Simulation summary

## Zr4Fe2As3 in Amm2, No. 38
DFT (r2SCAN) results
energy of formation: -0.81 eV per atom

## ZrTi6Sb6 in P6/mmm, No. 191
vdW-DF2 results
remark: doubtful: it includes the strain energy of another functional's geometry
energy of formation: -0.26 eV per atom

## Y8CoAu2 in C2/m
DFT (PBEsol) results
energy of formation: -0.36 eV per atom

## Cd3HgSe4 in Pmn21, No. 31
hybrid DFT (HSE06) results
energy of formation: -0.65 eV per atom

## Ca2Pd2Ge in C2/c, No. 15
hybrid DFT (HSE06) results
remark: doubtful: it includes the strain energy of another functional's geometry
energy of formation: -0.86 eV per atom

## YInSe3 in R3c, No. 161
PET-MAD-S 1.6+D3(BJ) (machine-learned potential) results
energy of formation: -1.39 eV per atom

## FeCo3B4 in Cmc21, No. 36
DFT (r2SCAN) results
remark: doubtful: it includes the strain energy of another functional's geometry
energy of formation: -0.25 eV per atom

## BaSr2Fe3O9 in P-3m1
hybrid DFT (HSE06) results
energy of formation: -2.02 eV per atom